## Ca₃Ag₂Zn (space group P4/mmm), (101) slab, 13.8-Å-thick slab
hybrid DFT (HSE06) results
average DOS within approximately ±0.2 eV of the Fermi level: 0.519 states/eV per atom

## AuSn₅P₄ (space group I4/mmm), (100) slab, 7.8-Å-thick slab
DFT (r2SCAN) results
remark: doubtful
average DOS within approximately ±0.2 eV of the Fermi level: 0.350 states/eV per atom

## La₃B₂N₄, (100) film, ≈7 Å thick, La → Y substitution at the outermost La sites
DFT (r2SCAN) results
average DOS within approximately ±0.2 eV of the Fermi level: 0.318 states/eV per atom

## HfNbTi₃C₅ (space group I4mm)
HSE12s results
average DOS within approximately ±0.2 eV of the Fermi level: 0.164 states/eV per atom

## FePt₅ (space group P6̄2m), (101̄0) slab, 12.4-Å-thick slab
hybrid DFT (HSE06) results
average DOS within approximately ±0.2 eV of the Fermi level: 0.474 states/eV per atom
electron spin polarization in an energy window around EF: -42.71 %
largest local magnetic moment (spin contribution): 3.820 μ_B

## MgRhNiIn (space group F4̄3m)
hybrid DFT (HSE06) results
average DOS within approximately ±0.2 eV of the Fermi level: 0.425 states/eV per atom
mean carrier speed at the Fermi energy: 5.575 10⁵ m/s

## NiFe, (110) film, ~9 Å thick ({100} of the parent cubic lattice), outermost Fe replaced by Ru
WC results
average DOS within approximately ±0.2 eV of the Fermi level: 1.353 states/eV per atom
electron spin polarization in an energy window around EF: 7.65 %
largest local magnetic moment (spin contribution): 2.573 μ_B

## Au3GaSn (space group P21/m)
DFT-LDA results
average DOS within approximately ±0.2 eV of the Fermi level: 0.351 states/eV per atom

## TaNi₄Ga (space group C2/m), (010) slab, 3.9-Å-thick slab
r2SCAN+rVV10 results
average DOS within approximately ±0.2 eV of the Fermi level: 1.223 states/eV per atom

## Hf4CN3 (space group P-3m1)
MGGAC results
average DOS within approximately ±0.2 eV of the Fermi level: 0.225 states/eV per atom

## Hf₂PdCu₂ (space group P4/mbm)
vdW-DF-C09 results
average DOS within approximately ±0.2 eV of the Fermi level: 0.782 states/eV per atom

## SrMgAg₂Ga₂, (10-10) film, ≈12 Å thick, Ag → Hg substitution at the outermost Ag sites
PBEsol+D3(BJ) results
remark: doubtful
average DOS within approximately ±0.2 eV of the Fermi level: 0.388 states/eV per atom

## YMnPdSi₂, (100) film, ≈8 Å thick, Mn → Re substitution at the outermost Mn sites
SOGGA results
average DOS within approximately ±0.2 eV of the Fermi level: 0.704 states/eV per atom
electron spin polarization in an energy window around EF: -38.35 %
largest local magnetic moment (spin contribution): 1.165 μ_B

## MoPd₂ (space group R3̄m), (0001) slab, 20.2-Å-thick slab
DFT (r2SCAN) results
average DOS within approximately ±0.2 eV of the Fermi level: 0.998 states/eV per atom

## Nb₂Sn (space group I4/mmm), (001) slab, 9.1-Å-thick slab
DFT (r2SCAN) results
average DOS within approximately ±0.2 eV of the Fermi level: 0.884 states/eV per atom

## Ni₃CuAl₂ (space group Cmmm)
DFT (PBEsol) results
average DOS within approximately ±0.2 eV of the Fermi level: 0.450 states/eV per atom
shear modulus (VRH average): 75.86 GPa
Young's modulus E in the Hill approximation: 199.5 GPa
Poisson's ratio (Hill): 0.315
aggregate compressional wave velocity VP: 6.281 km/s
polycrystalline transverse sound velocity: 3.264 km/s

## ZrIn2Al (space group I4/mmm)
DFT (PBEsol) results
average DOS within approximately ±0.2 eV of the Fermi level: 0.344 states/eV per atom
mean carrier speed at the Fermi energy: 6.291 10⁵ m/s
shear modulus (VRH average): 65.33 GPa
Young's modulus E in the Hill approximation: 159.4 GPa
elastic stiffness constant C11: 163.2 GPa
elastic stiffness constant C12: 82.66 GPa

## Mn4GaAl5 (space group C2/m)
r2SCAN+rVV10 results
average DOS within approximately ±0.2 eV of the Fermi level: 0.438 states/eV per atom
electron spin polarization in an energy window around EF: -21.34 %
largest local magnetic moment (spin contribution): 3.086 μ_B

## Ca₂Ni₂Ga₃ (space group C2/m), (001) slab, 12.3-Å-thick slab
GAM results
average DOS within approximately ±0.2 eV of the Fermi level: 0.643 states/eV per atom

## BaDy₂NiO₅ (space group Immm)
SOGGA results
average DOS within approximately ±0.2 eV of the Fermi level: 1.509 states/eV per atom
electron spin polarization in an energy window around EF: -94.04 %
largest local magnetic moment (spin contribution): 4.800 μ_B

## FeNi₂ (space group Cmcm), (001) slab, 3.5-Å-thick slab
hybrid DFT (HSE06) results
remark: doubtful: the cells may be in different spin or electronic states, so their differences needn't come from the stated change
average DOS within approximately ±0.2 eV of the Fermi level: 0.221 states/eV per atom
electron spin polarization in an energy window around EF: 11.59 %
largest local magnetic moment (spin contribution): 3.364 μ_B

## Nb₃Ge₂ (space group P4/mbm), (100) slab, 13.6-Å-thick slab
HSE03 results
average DOS within approximately ±0.2 eV of the Fermi level: 0.438 states/eV per atom

## CeCu₂In (space group Fm3̄m), (110) slab, 4.7-Å-thick slab
DFT (r2SCAN) results
average DOS within approximately ±0.2 eV of the Fermi level: 2.201 states/eV per atom
electron spin polarization in an energy window around EF: 78.94 %
largest local magnetic moment (spin contribution): 0.881 μ_B

## MnPt₇Si₂ (space group I4/mmm), (100) slab, 7.9-Å-thick slab
HSE12s results
remark: not the ground state
average DOS within approximately ±0.2 eV of the Fermi level: 0.406 states/eV per atom
electron spin polarization in an energy window around EF: -17.15 %
largest local magnetic moment (spin contribution): 4.630 μ_B